Simulation summary

CdAl4As4Se (space group R3m) / DFT (r2SCAN) / highest polar LO phonon frequency: 398 cm⁻¹
K3Al2As3 (space group P21/m) / r2SCAN and r2SCAN+rVV10 / highest polar LO phonon frequency: 409 cm⁻¹
ZnN2H4Te (space group P21) / r2SCAN and r2SCAN+rVV10 / highest polar LO phonon frequency: 3435 cm⁻¹
KSrAsO4·8H2O (space group I41md) / DFT (r2SCAN) / highest polar LO phonon frequency: 3547 cm⁻¹
Zn(IO3)(OH) (space group Cc) / r2SCAN and r2SCAN+rVV10 / highest polar LO phonon frequency: 3676 cm⁻¹
ScInW2O8 (space group P-3m1) / r2SCAN+U / highest polar LO phonon frequency: 1000 cm⁻¹
Cu2MgF8 (space group P21/c) / DFT (r2SCAN) / highest polar LO phonon frequency: 716 cm⁻¹
BaCu3InS4 (space group Ama2) / DFT (r2SCAN) / highest polar LO phonon frequency: 344 cm⁻¹
Ba2NbO(PO4)2F (space group P21) / DFT (r2SCAN) / highest polar LO phonon frequency: 1176 cm⁻¹
AgAl3As2Se2 (space group P-4m2) / DFT (r2SCAN) / highest polar LO phonon frequency: 405 cm⁻¹
Ba2MnNbO6 (space group I4/mmm) / r2SCAN+U and HSE06 / highest polar LO phonon frequency: 735 cm⁻¹
Ba2ZnP2 (space group Cmc21) / r2SCAN and r2SCAN+rVV10 / highest polar LO phonon frequency: 308 cm⁻¹
Al3Sn(BO3)4 (space group R32) / r2SCAN and HSE06 / highest polar LO phonon frequency: 1422 cm⁻¹
chromium antimonate (space group Cmmm) / r2SCAN+U and HSE06 / highest polar LO phonon frequency: 816 cm⁻¹
Sm2Co(SO4)2(TeO3)2 (space group P-1) / r2SCAN+U and HSE06 / highest polar LO phonon frequency: 1228 cm⁻¹
LiGaW2O8 (space group P2/c) / DFT (r2SCAN) / highest polar LO phonon frequency: 989 cm⁻¹